Computed values

r²SCAN run on Sm5Si3C (space group P63/mcm, No. 193) finished: electrons per atom (filled shells, Sm 5d) = 2.0, electrons per atom (filled shells, Si 3p) = 3.1, band centre from the Fermi level (filled shells, Si 3p) = -1.49 eV, electrons per atom (filled shells, C 2p) = 3.2, band centre from the Fermi level (filled shells, C 2p) = -1.46 eV
r2SCAN+rVV10 run on K2TlInI4 (space group P2/m, No. 10) finished: electrons per atom (filled shells, K 3p) = 6.0, band centre from the valence band top (filled shells, K 3p) = -13.33 eV, electrons per atom (filled shells, Tl 6s) = 2.0, band centre from the valence band top (filled shells, Tl 6s) = -4.20 eV, electrons per atom (filled shells, Tl 6p) = 0.9, electrons per atom (filled shells, In 5s) = 2.0
r²SCAN run on Sr2TiO4 (space group P21/c, No. 14) finished: electrons per atom (filled shells, Ti 3d) = 2.1, band centre from the valence band top (filled shells, Ti 3d) = -2.10 eV, electrons per atom (filled shells, O 2p) = 5.1, band centre from the valence band top (filled shells, O 2p) = -1.44 eV
r²SCAN run on Nb2Pt (space group P42/mnm, No. 136) finished: electrons per atom (filled shells, Nb 4d) = 4.2, band centre from the Fermi level (filled shells, Nb 4d) = -2.29 eV, electrons per atom (filled shells, Pt 5d) = 8.7, band centre from the Fermi level (filled shells, Pt 5d) = -4.32 eV
r²SCAN run on BaSrRh2Sn2 (space group P4mm, No. 99) finished: electrons per atom (filled shells, Ba 5p) = 6.0, band centre from the Fermi level (filled shells, Ba 5p) = -14.03 eV, electrons per atom (filled shells, Rh 4d) = 8.6, band centre from the Fermi level (filled shells, Rh 4d) = -2.46 eV, electrons per atom (filled shells, Sn 5s) = 1.5, band centre from the Fermi level (filled shells, Sn 5s) = -7.74 eV
r²SCAN run on IrAsP (space group P21/c, No. 14) finished: electrons per atom (filled shells, Ir 5d) = 7.8, band centre from the valence band top (filled shells, Ir 5d) = -3.50 eV, electrons per atom (filled shells, As 4s) = 1.7, band centre from the valence band top (filled shells, As 4s) = -11.05 eV, electrons per atom (filled shells, As 4p) = 3.4, band centre from the valence band top (filled shells, As 4p) = -3.62 eV
r²SCAN run on Ba2Pd12P7 (space group P-3, No. 147) finished: electrons per atom (filled shells, Ba 5p) = 6.0, band centre from the Fermi level (filled shells, Ba 5p) = -13.01 eV, electrons per atom (filled shells, Pd 4d) = 9.2, band centre from the Fermi level (filled shells, Pd 4d) = -3.49 eV, electrons per atom (filled shells, P 3p) = 3.7, band centre from the Fermi level (filled shells, P 3p) = -4.30 eV
r2SCAN+U run on Ba3MgU2O9 (space group P-3m1, No. 164) finished: electrons per atom (filled shells, Ba 5p) = 5.9, band centre from the valence band top (filled shells, Ba 5p) = -12.22 eV, electrons per atom (filled shells, U 6d) = 1.6, band centre from the valence band top (filled shells, U 6d) = -3.95 eV, electrons per atom (filled shells, U 5f) = 2.6, band centre from the valence band top (filled shells, U 5f) = -1.65 eV
r²SCAN run on Ag4CuSn3Se8 (space group C2/m, No. 12) finished: electrons per atom (filled shells, Sn 5p) = 1.9, electrons per atom (filled shells, Se 4p) = 4.6, band centre from the Fermi level (filled shells, Se 4p) = -3.32 eV
r2SCAN+U run on CoAlPaO6 (space group P312, No. 149) finished: electrons per atom (filled shells, Co 3d) = 6.9, band centre from the valence band top (filled shells, Co 3d) = -3.55 eV, electrons per atom (filled shells, Al 3p) = 0.6, band centre from the valence band top (filled shells, Al 3p) = -3.85 eV, electrons per atom (filled shells, Pa 6d) = 1.5, band centre from the valence band top (filled shells, Pa 6d) = -3.52 eV
r2SCAN+rVV10 run on AgHg2BSe4 (space group I-4, No. 82) finished: electrons per atom (filled shells, Ag 4d) = 9.8, band centre from the valence band top (filled shells, Ag 4d) = -3.47 eV, electrons per atom (filled shells, Hg 5d) = 10, band centre from the valence band top (filled shells, Hg 5d) = -6.88 eV, electrons per atom (filled shells, B 2p) = 2.3, electrons per atom (filled shells, Se 4p) = 4.6
r²SCAN run on CaCeY2N4 (space group P2/m, No. 10) finished: electrons per atom (filled shells, Ce 5d) = 1.7, band centre from the valence band top (filled shells, Ce 5d) = -2.00 eV, electrons per atom (filled shells, Ce 4f) = 0.9, band centre from the valence band top (filled shells, Ce 4f) = -0.97 eV, electrons per atom (filled shells, Y 4d) = 1.5, band centre from the valence band top (filled shells, Y 4d) = -1.79 eV